Calculated properties

* tetragonal Ga5CoYb [P4/mmm, No. 123]: r2SCAN meta-GGA real part of the dielectric constant at a wavelength of 633 nm 8.0, imaginary part of the relative permittivity at 633 nm 25
* Cu3AgIn [C2/m]: r2SCAN meta-GGA real part of the dielectric constant at a wavelength of 633 nm -18, imaginary part of the relative permittivity at 633 nm 13
* orthorhombic InZnCuNb [Pmmm, No. 47]: r2SCAN meta-GGA real part of the dielectric constant at a wavelength of 633 nm 7.1, imaginary part of the relative permittivity at 633 nm 12
* trigonal Ni2ZrP2 [P-3m1, No. 164]: r2SCAN meta-GGA real part of the dielectric constant at a wavelength of 633 nm 2.2, imaginary part of the relative permittivity at 633 nm 14